DFT results

| Formula | Case | Theory | Remark | ΔE_onset (O K-edge XAS, relative to the same atom without the defect) [eV] | Defect-induced shift of the same atom's O K-edge absorption centroid [eV] |
|---|---|---|---|---|---|
| amorphous InGaZnO4 of low density (5.24 g/cm³) | O atom (neighbours Ga at 1.84 Å (which has 4 O), Ga at 1.97 Å (5 O), Zn at 2.03 Å (5 O), In at 2.64 Å (5 O); 2.25 Å from the defect) at an O vacancy (charge +2; the missing O was bonded to 1 In and 2 Ga; nearest metals Ga at 2.0 Å, In at 2.6 Å, Zn at 2.8 Å, Ga at 2.8 Å and Ga at 3.2 Å) | r2SCAN with a full core hole | such values missed their lab check; a learned potential made the glass; includes a lasting rearrangement of the glass | -0.18 | -0.16 |
| non-crystalline In–Ga–Zn oxide with [In]:[Ga]:[Zn] = 1:4:1 | O atom (neighbours Ga at 1.80 Å (which has 4 O), Ga at 2.03 Å (3 O), In at 2.11 Å (5 O); 3.17 Å from the defect) at an O vacancy (charge 0; the missing O was bonded to 1 In and 3 Ga; nearest metals Ga at 1.5 Å, Ga at 2.0 Å, Ga at 2.4 Å, In at 2.5 Å and Ga at 3.2 Å) | r2SCAN with a full core hole | such values missed their lab check; a learned potential made the glass | -0.85 | 0.01 |
| amorphous In-Ga-Zn oxide (In:Ga:Zn = 2:3:1) | O atom (neighbours Ga at 1.87 Å (which has 4 O), In at 2.15 Å (5 O), In at 2.18 Å (6 O); 2.6 Å from the defect) at an O vacancy (charge +2; the missing O was bonded to 1 In and 2 Ga; nearest metals Ga at 2.2 Å, In at 2.3 Å, Ga at 2.4 Å, Ga at 3.4 Å and Zn at 3.5 Å) | r2SCAN with half a core hole | such values missed their lab check; a learned potential made the glass | 0.24 | -0.33 |